Q: What does PET-MAD (a learned potential) give for Ru (10-12) GB with C_i (site 3) + S_Ru (tight site)?
A: The segregation energy per defect is -0.319 eV, the boundary energy is 0.142 J/m² and the excess volume is 0.947 Å.

Q: What does PET-MAD (a learned potential) give for B hopping along Si⁰-Si³⁺-O at a Si(110)/SiO2 interface, model A (entry 1: Si-Si 2.33 Å, Si-O-Si 125°)?
A: The formation energy relative to the atom in crystalline Si is 2.45 eV and the migration barrier is 1.63 eV.

Task: estimate the LDA (SIESTA, unrelaxed, basis: double-ζ polarised) result for a Σ19(116) grain boundary in Ir.
Answer: specific resistance 0.5533 fΩ m²

Task: estimate the PET-MAD (a learned potential) result for a Σ5(210) grain boundary in Rh with P at interstitial site 1 and substitutional Si at the tight site.
Answer: segregation energy per defect -1.43 eV, boundary energy -1.47 J/m² and excess volume 1.58 Å

Q: What does r2SCAN (our DFT code, relaxing) give for Cu Σ11(113) GB + Cu vacancy (loose site) + S_Cu (tight site) in a 2× cell?
A: The segregation energy per defect is -0.398 eV, the excess volume is 1.17 Å and the specific resistance is 0.8874 fΩ m².

Q: What does a tunnelling model on r2SCAN (VASP, relaxed) give for a-Ti0.50Si0.50/Si contact sample #9 with Si-site Al in the film (site #5, neighbors 7 × Ti, 1 × Si)?
A: The log10 of the contact resistivity in Ω cm² is -8.54.

Task: estimate the kinetic Monte Carlo on BEEF-vdW (Quantum ESPRESSO) result for surface oxygen on a monolayer Pd film on Au(111) after 300 × 10⁻⁶ Torr·s of O2 at 600 K.
Answer: oxygen coverage 0.11 ML

Q: What does DFT-r2SCAN give for the Mo Σ5(310) grain boundary co-doped with one C atom in each of voids 1 and 2 and one O atom in place of Mo at the compressed site?
A: The segregation energy per defect is -1.49 eV, the excess volume is 1.43 Å and the specific resistance is 1.740 fΩ m².